Relaxed structures from a DFT study of an O vacancy near the interface of Al2O3/SiO2 on Si(001)

They can include metastable forms and reference structures, such as a clean host or a free molecule. Learned potentials proposed many of the starting structures, and made any amorphous part.

A periodic cell (Al84H8O237Si236, charge +1, net moment 1 μB), relaxed in HSE06:
565
Lattice="10.8885 10.8885 0 -10.8885 10.8885 0 -0.3053 0.1939 35.7492" pbc="T T T"
O 5.489 10.939 0.005
Si -3.792 7.038 0.087
Si 1.044 6.576 0.281
Si 1.124 17.449 0.337
Si -3.805 17.953 0.262
Si -1.643 9.33 0.413
Si -6.581 9.99 0.447
Si -4.21 12.006 0.432
Si -1.086 4.294 0.498
Si 9.29 9.295 0.458
Si 6.614 12.011 0.509
Si -1.006 15.174 0.471
Si 4.328 9.932 0.565
Si 2.037 12.677 0.616
Si -7.289 14.424 0.607
Si 3.644 14.439 0.571
Si -8.933 12.706 0.692
Si -5.444 8.161 1.463
Si 2.687 5.447 1.615
Si -2.727 5.513 1.632
Si 5.478 8.174 1.62
Si -2.673 16.365 1.647
Si -0.003 8.188 1.668
Si -5.411 13.583 1.735
Si 0.163 13.598 1.73
Si 2.714 16.293 1.661
Si 0.031 19.04 1.712
Si 0.099 2.743 1.774
Si -2.725 10.853 1.802
Si 8.18 10.86 1.793
Si 5.446 13.587 1.801
Si -8.021 11.001 1.984
Si 2.864 11.009 2.013
Si -6.762 6.815 2.924
Si -4.05 4.133 3.025
Si 4.1 6.8 2.96
Si -4.127 9.463 3.047
Si -1.284 12.249 3.034
Si -4.04 15.004 3.011
Si -1.301 1.361 3.063
Si 1.388 4.158 3.136
Si -1.36 6.835 3.067
Si -9.491 9.534 3.073
Si 1.378 9.534 3.067
Si 6.806 9.493 3.114
Si -1.335 17.693 3.095
Si 1.409 14.996 3.15
Si -6.65 12.311 3.291
Si 4.217 12.311 3.342
Si -2.676 2.749 4.39
Si -5.422 5.488 4.378
Si -8.105 8.148 4.377
Si -2.722 8.179 4.428
Si 2.764 8.155 4.387
Si -10.849 10.897 4.438
Si 0.029 10.898 4.436
Si -2.664 13.626 4.376
Si -5.419 16.356 4.374
Si -0.01 5.476 4.46
Si -5.363 10.834 4.52
Si -8.11 13.692 4.493
Si 2.772 13.682 4.545
Si 0.011 16.329 4.471
Si -2.689 19.056 4.452
Si 5.534 10.851 4.557
Si -1.342 4.087 5.806
Si -4.066 6.816 5.782
Si 1.395 6.823 5.777
Si -6.779 9.5 5.811
Si -1.347 9.546 5.783
Si 4.105 9.501 5.819
Si -3.984 12.249 5.782
Si -9.486 12.277 5.788
Si 1.388 12.263 5.81
Si 6.903 12.269 5.809
Si -6.747 15.033 5.818
Si -1.342 14.958 5.811
Si 4.144 15.047 5.831
Si -4.066 17.697 5.779
Si 1.413 17.698 5.77
Si -1.325 20.432 5.796
Si -2.706 5.462 7.147
Si 0.033 8.185 7.125
Si -8.136 10.9 7.137
Si -5.377 13.616 7.113
Si 5.51 13.632 7.132
Si -2.704 16.343 7.143
Si 0.052 19.064 7.125
Si 0.044 2.736 7.166
Si 2.754 5.481 7.165
Si -5.409 8.159 7.177
Si 5.479 8.155 7.175
Si -2.664 10.907 7.178
Si 2.749 10.894 7.151
Si 8.233 10.908 7.179
Si 0.036 13.614 7.182
Si 2.757 16.372 7.18
Si -1.297 1.364 8.533
Si -4.06 4.11 8.506
Si 1.405 4.109 8.53
Si -6.786 6.83 8.546
Si -1.319 6.822 8.494
Si 4.1 6.825 8.539
Si -9.486 9.529 8.491
Si -4.036 9.535 8.524
Si 1.393 9.527 8.496
Si 6.854 9.535 8.519
Si -1.306 12.244 8.542
Si -6.75 12.264 8.471
Si 4.135 12.268 8.477
Si -4.063 14.989 8.494
Si 1.403 14.993 8.536
Si -1.314 17.706 8.488
Si -2.673 2.764 9.826
Si -2.68 13.651 9.828
Si -5.44 5.446 9.877
Si 0.041 5.492 9.887
Si -8.149 8.193 9.895
Si -2.654 8.176 9.886
Si 2.737 8.188 9.89
Si -10.83 10.858 9.867
Si -5.44 10.88 9.854
Si 0.053 10.855 9.875
Si 5.45 10.882 9.852
Si -8.079 13.634 9.856
Si 2.807 13.632 9.865
Si -5.44 16.329 9.868
Si 0.041 16.379 9.889
Si -2.652 19.064 9.878
Si -9.423 12.214 11.15
Si -4.069 12.29 11.119
Si 6.823 12.292 11.118
Si -1.332 4.115 11.207
Si -4.066 6.81 11.192
Si 1.463 12.211 11.155
Si -1.335 15.004 11.207
Si -4.065 17.696 11.181
Si 1.391 6.856 11.291
Si -6.793 9.527 11.264
Si -1.256 9.488 11.284
Si 4.095 9.525 11.258
Si -6.787 15.017 11.292
Si 4.101 15.018 11.295
Si 1.391 17.745 11.292
Si -1.255 20.379 11.275
Si 0.128 2.724 12.42
Si -2.683 10.954 12.419
Si 8.209 10.955 12.416
Si 0.123 13.611 12.421
Si -5.371 13.615 12.548
Si 5.519 13.617 12.55
Si -2.737 5.465 12.564
Si -5.421 8.129 12.584
Si 5.47 8.129 12.577
Si -8.157 10.888 12.627
Si 2.73 10.879 12.629
Si -2.736 16.357 12.561
Si 2.724 5.512 12.69
Si 2.722 16.398 12.693
Si 0.088 8.155 12.784
Si 0.084 19.048 12.778
Si -1.278 1.418 13.703
Si -4.031 9.61 13.746
Si 6.86 9.611 13.742
Si -1.279 12.303 13.705
Si 1.291 4.074 13.934
Si -6.767 12.291 13.876
Si 4.121 12.289 13.87
Si -4.019 14.943 13.95
Si 1.286 14.96 13.934
Si -4.021 4.056 13.959
Si -1.392 6.709 14.025
Si -1.395 17.604 14.026
Si -6.729 6.818 14.102
Si 4.163 6.821 14.096
Si -9.43 9.601 14.187
Si 1.464 9.592 14.198
Si -2.224 3.038 15.081
Si -2.518 8.489 15.093
Si -5.481 10.803 15.112
Si 5.412 10.807 15.107
Si -2.224 13.929 15.077
Si -2.517 19.387 15.098
Si -0.553 4.836 15.215
Si -0.331 10.798 15.229
Si 10.56 10.808 15.231
Si -7.962 13.834 15.171
Si 2.92 13.825 15.168
Si -0.556 15.728 15.213
Si -5.633 15.98 15.315
Si 5.249 15.975 15.327
O -1.293 9.5 15.393
O -1.293 20.401 15.4
Si -7.682 8.531 15.45
Si 3.221 8.527 15.465
O -6.503 9.63 15.613
O 4.391 9.636 15.615
O -6.855 14.947 15.604
O 4.024 14.942 15.595
H -4.83 11.41 16.299
H 6.067 11.418 16.29
O -2.605 13.099 16.463
O 8.286 13.094 16.467
H -0.164 5.146 16.62
O -3.204 8.326 16.581
O 7.687 8.341 16.589
O 2.341 13.242 16.582
O -8.551 13.253 16.581
H -0.168 16.036 16.618
O -0.452 0.649 16.7
O -0.464 11.52 16.701
O -5.091 5.346 16.837
O -5.064 16.262 16.813
O 3.001 8.147 17.07
O -7.93 8.158 17.05
Si -1.712 12.21 17.493
Si 9.184 12.213 17.499
Si -2.831 7.816 18.038
Si -2.815 18.721 18.043
O -3.031 6.237 18.08
O -3.006 17.139 18.079
O -7.034 10.407 18.247
Si -8.316 13.274 18.163
Si 2.604 13.263 18.161
Si -4.408 5.405 18.28
O 3.884 10.396 18.267
Si -4.388 16.309 18.259
Si -7.613 8.907 18.444
O -2.592 11.174 18.351
O 8.326 11.16 18.357
O -1.092 2.428 18.516
Si 3.303 8.899 18.467
O 4.177 12.895 18.526
O -1.068 13.305 18.497
O -1.331 8.056 18.6
O -6.749 12.905 18.555
O -1.318 18.976 18.603
O 2.285 3.839 18.845
O -9.267 12.185 18.875
O 1.661 12.176 18.89
O 2.334 14.713 18.853
O -3.965 14.903 18.936
O -3.971 4.011 18.974
O -3.828 8.636 19.154
O 7.085 8.646 19.173
O 1.865 9.038 19.229
O -9.038 9.056 19.228
Si -6.564 11.499 19.32
Si 4.366 11.505 19.319
O -5.254 6.138 19.401
O 5.649 6.154 19.374
O -6.686 8.288 19.571
O 4.22 8.294 19.615
Al -3.305 10.359 19.682
Al 7.62 10.363 19.7
O -5.063 11.127 19.912
O 5.871 11.143 19.905
Si -0.941 13.596 20.049
Si -0.969 2.714 20.069
Al -5.164 7.7 20.068
Al 5.752 7.699 20.076
Si -1.226 8.025 20.224
Si -1.206 18.92 20.226
O 0.063 3.915 20.283
Si 1.676 4.042 20.334
O 0.106 14.784 20.265
Si 1.717 14.918 20.339
Si -3.821 14.682 20.528
Si -3.838 3.809 20.569
O -1.753 9.546 20.581
O 9.189 9.553 20.625
Al -9.364 11.926 20.566
Al 1.56 11.936 20.583
O -2.354 13.978 20.721
O -0.355 1.339 20.825
O -2.377 3.083 20.763
Si 1.551 8.819 20.765
O -7.416 11.6 20.75
O 3.539 11.628 20.757
O -0.343 12.217 20.812
O 0.264 18.771 20.833
Si 1.551 19.681 20.76
O 2.077 5.44 20.938
O -1.957 6.798 20.88
O 0.24 7.948 20.852
O 2.124 16.318 20.933
O -1.969 17.704 20.866
O -4.982 13.705 21.026
O 5.885 13.713 21.057
O 2.123 2.683 21.234
O -3.092 11.35 21.311
O 7.814 11.336 21.332
O 2.156 13.566 21.259
Al -4.645 12.08 21.423
Al 6.27 12.086 21.426
O -9.532 10.285 21.483
O 1.433 10.31 21.49
O -3.745 5.059 21.625
Al -1.398 10.954 21.606
O -3.741 15.945 21.574
Al 9.511 10.971 21.66
O 6.088 7.848 21.797
O -4.858 7.88 21.784
O 2.492 19.059 21.941
O 2.475 8.176 21.952
Al 2.78 6.415 22.14
Al -2.108 16.526 22.115
Al -2.104 5.644 22.156
Al -7.359 12.826 22.22
Al 3.598 12.825 22.23
Al 2.801 17.288 22.156
O 4.402 5.872 22.432
O 4.419 16.753 22.501
O -5.759 12.058 22.785
O 5.202 12.052 22.818
O -1.049 15.42 22.842
O -1.029 4.577 22.925
Al -4.69 16.898 22.911
Al -4.669 6.024 22.993
Al -8.586 9.946 23.054
Al 2.38 9.894 23.067
Al -5.377 8.617 23.245
O -0.784 10.758 23.172
Al 5.596 8.61 23.262
O 10.047 10.875 23.265
O -8.312 11.73 23.377
O 2.681 11.689 23.412
O -2.841 6.486 23.532
O -6.89 9.545 23.526
O 4.088 9.526 23.451
O -7.564 14.074 23.527
O 3.378 14.058 23.547
O -2.838 17.368 23.502
O 2.312 5.859 23.773
O 2.274 16.711 23.759
Al 3.957 4.812 23.858
O -5.09 15.455 23.917
Al 3.978 15.688 23.921
O 5.828 15.496 24.029
O -4.528 9.984 24.055
Al 4.894 10.978 24.149
O 6.374 9.951 24.186
Al -5.993 11.002 24.151
O 0.545 13.336 24.156
O 0.494 2.491 24.297
O 5.783 7.239 24.29
O -5.121 7.29 24.321
Al -0.611 11.982 24.347
Al -0.788 14.559 24.27
Al -0.783 3.785 24.4
O -0.169 18.461 24.416
Al -0.69 1.167 24.49
O -0.123 7.543 24.503
Al -8.687 13.102 24.517
Al 2.241 13.075 24.509
O -9.267 9.48 24.629
O 1.754 9.39 24.667
O -1.896 13.107 24.708
Al -1.899 18.202 24.686
O -1.932 2.368 24.834
Al -1.873 7.219 24.772
Al 0.967 17.166 24.79
Al 1.063 6.301 24.883
O -2.046 8.957 25
O -2.051 19.918 25.053
Al -0.112 9.265 25.211
Al -0.15 20.183 25.267
O -0.111 15.8 25.355
O -0.043 5 25.462
Al -3.587 9.579 25.495
Al 7.341 9.694 25.633
O -0.037 11.035 25.634
Al -5.005 15.058 25.61
O 4.096 4.746 25.653
Al -7.784 9.416 25.671
O -6.75 10.958 25.741
O 4.072 15.662 25.719
O -0.204 0.177 25.806
Al 3.183 9.423 25.784
O 4.211 10.965 25.775
Al 5.93 15.269 25.758
O -7.195 7.782 25.91
O -5.146 13.185 25.886
O -3.238 14.742 25.854
Al 5.493 7.143 26.005
Al -5.551 7.216 26.038
Al -3.263 12.939 25.993
O -3.181 4.163 26.088
O 3.912 7.851 26.054
Al 7.647 13.264 26.095
O 5.781 13.4 26.101
O -3.214 11.097 26.224
O -8.243 13.087 26.226
O 2.686 13.08 26.219
O 7.54 11.265 26.363
O -1.978 17.62 26.404
O -2.035 6.822 26.511
O 1.385 17.456 26.484
O 1.592 6.558 26.559
O -4.703 8.695 26.618
O -4.525 16.614 26.643
O -4.65 5.886 26.789
O 6.593 8.444 26.76
Al -6.586 12.612 26.805
Al -2.81 16.107 26.793
Al 4.335 12.67 26.903
O -0.166 9.165 27.053
Al 0.237 16.146 27.101
O -0.2 19.879 27.076
Al 3.338 4.694 27.215
Al 0.304 5.372 27.241
Al -2.886 5.456 27.289
O -8.453 9.232 27.312
Al 3.31 15.601 27.272
Al 0.127 11.057 27.382
O -0.068 13.004 27.412
O 2.58 9.225 27.454
Al -10.827 11.042 27.541
O 1.607 15.134 27.534
Al 2.528 18.355 27.512
O 1.656 4.217 27.567
Al 2.721 7.439 27.627
Al -1.304 8.008 27.721
O -1.464 15.316 27.724
Al -1.145 18.59 27.727
O -2.88 12.822 27.774
O 8.091 13.218 27.828
Al 1.628 13.353 27.841
Al 1.627 2.419 27.916
O -1.21 4.559 27.908
O -6.665 14.22 27.95
O -0.118 2.073 27.969
O 3.976 6.156 27.998
Al -2.809 10.973 27.984
O -9.175 11.472 28.035
O 3.809 17.141 27.966
O 1.687 11.536 28.073
Al 7.895 11.523 28.057
O 3.999 14.19 28.117
O -2.728 9.026 28.164
Al -1.444 13.604 28.27
O -0.276 6.72 28.446
Al -4.539 8.846 28.412
O -6.577 11.636 28.403
O -0.317 17.226 28.436
Al 6.587 8.073 28.524
Al -7.901 10.371 28.488
O 9.425 10.722 28.499
O 4.336 11.58 28.478
Al 2.926 10.481 28.572
Al -1.449 2.952 28.742
O -1.145 11.072 28.695
O -6.335 9.118 28.884
O -2.501 19.068 28.894
O 5.123 8.894 28.984
O -4.254 10.752 28.957
O -2.806 5.981 29.218
O 6.759 11.277 29.249
O -4.899 7.276 29.405
O 2.231 18.237 29.408
O 6.133 6.596 29.518
O 2.409 7.187 29.46
Al -0.981 5.493 29.641
Al -0.995 15.938 29.608
O 2.324 2.746 29.689
Al -6.841 6.827 29.672
Si -5.448 11.613 29.68
O 1.975 13.747 29.709
Al -6.795 14.157 29.718
Al 4.194 6.576 29.776
Si 5.37 11.712 29.874
O -1.284 14.113 29.91
Al 3.761 14.243 29.927
Si 9.683 10.969 30.132
O -2.552 16.388 30.133
O 0.865 4.883 30.244
O 3.005 9.759 30.163
O -8.118 9.996 30.233
O 9.104 12.449 30.223
O -5.474 13.119 30.181
O -1.64 3.958 30.254
Si -0.838 10.752 30.317
Si -3.784 6.609 30.392
O -10.564 10.798 30.394
O 5.005 13.152 30.442
O 4 16.04 30.419
O -1.08 9.169 30.464
Si 4.54 9.167 30.493
Si -6.645 9.32 30.524
O 0.557 15.89 30.522
Si -1.969 19.175 30.55
O 4.118 4.914 30.552
O 0.701 10.994 30.577
O -0.575 18.442 30.617
Al 1.302 6.719 30.794
Si -3.755 17.144 30.811
Al 1.144 17.923 30.817
Si 1.421 3.474 30.917
O 8.875 9.847 30.934
O -5.769 10.61 30.935
O -0.573 6.692 30.997
O 5.176 10.551 31.016
Si 1.207 14.44 31.045
O -1.827 11.664 31.132
O -2.992 7.748 31.217
O 4.477 7.745 31.168
O -6.627 7.892 31.165
O -3.218 18.583 31.348
Al -1.43 2.751 31.493
Si -1.435 7.991 31.495
Al 1.838 10.082 31.466
Al -9.361 10.224 31.459
Al -1.457 13.318 31.529
O 0.281 2.627 31.597
O -4.329 5.711 31.622
O 2.662 14.621 31.848
O 1.251 8.445 31.941
O 2.612 3.596 32.038
O 0.212 13.627 31.955
Si 3.309 16.128 31.975
O 2.15 17.172 32.041
Si 3.366 5.019 32.106
O 2.309 6.171 32.079
O -4.374 16.446 32.085
O 1.206 19.472 32.09
O -2.684 13.814 32.605
O 2.658 10.955 32.679
O -8.653 11.2 32.65
O -2.477 2.469 32.766
O -1.055 8.22 33.042
O 4.441 16.295 33.076
Si -4.838 5.536 33.193
O 4.37 5.191 33.319
Si 0.519 8.435 33.443
H -0.837 18.829 33.446
Si -4.953 16.345 33.593
Si 0.546 19.299 33.615
O 6.61 15.027 33.701
O 0.689 9.944 33.966
Si 7.733 13.933 34.076
Si -3.124 13.988 34.115
Si 2.076 10.803 34.157
Si -9.02 10.919 34.177
O 0.553 20.823 34.171
O -4.49 6.658 34.319
O -4.329 15.059 34.289
O 1.067 7.391 34.529
O 6.173 6.711 34.575
O 1.31 18.318 34.66
O -3.704 12.663 34.842
O -2.003 3.759 34.939
O -7.838 10.04 34.874
O 1.667 12.195 34.854
O -9.427 12.282 34.923
O 7.007 12.776 34.912
O -1.854 14.559 34.93
H -7.306 14.78 34.92
H 3.706 14.879 34.905
O 3.059 9.841 35.024
H -1.409 10.259 35.005
O -2.996 8.399 35.557
O -2.988 19.274 35.614
O -0.339 5.599 35.672
O -5.667 11.15 35.69
O -0.288 16.516 35.652
